GFN1-xTB (tight binding) run on WS2 (P63/mmc), -2.4% biaxial strain in the (0001) plane finished: strain energy Es = 15.46 meV per atom, average of the two in-plane principal stresses (tension taken as positive) = -6.302 GPa
DFT (PBEsol) run on ScBi2GaO6 (R3), -0.5% uniaxial strain along [0001] finished: strain energy Es = 0.190 meV per atom, σ (uniaxial, tension positive) = -0.661 GPa
PET-OMAD-S+D3(BJ) (machine-learned potential) run on ordered In0.4Al0.6As (R3m), (0001) plane strained biaxially by +3% finished: strain energy Es = 17.40 meV per atom, average of the two in-plane principal stresses (tension taken as positive) = 3.685 GPa
PET-OMat-S (machine-learned potential) run on KMgSb (P4/nmm), -2% biaxial strain in the (001) plane finished: strain energy Es = 4.220 meV per atom, average of the two in-plane principal stresses (tension taken as positive) = -1.062 GPa
DFT (PBE) run on LaZn2Pt3 (Cmmm), -0.8% uniaxial strain along [010] finished: strain energy Es = 0.325 meV per atom, σ (uniaxial, tension positive) = -0.722 GPa
PET-OMAD-S (machine-learned potential) run on ordered Mg0.5Zn0.5O (R3m), (10-10) plane strained biaxially by -2.25% finished: strain energy Es = 6.966 meV per atom, average of the two in-plane principal stresses (tension taken as positive) = -4.180 GPa
DFT (PBEsol) run on CsO7Pb2RbSn2 (P3), uniaxially strained by +1% along [1-100] (remark: doubtful: the cells may differ in a second way, such as a distortion that only some of them made, so their differences needn't come from the stated change) finished: strain energy Es = -0.645 meV per atom, σ (uniaxial, tension positive) = 0.540 GPa
SevenNet-0 (machine-learned potential) run on Co2PdPtNi2 (P3m1), -1.6% uniaxial strain along [0001] finished: strain energy Es = 3.060 meV per atom, σ (uniaxial, tension positive) = -4.767 GPa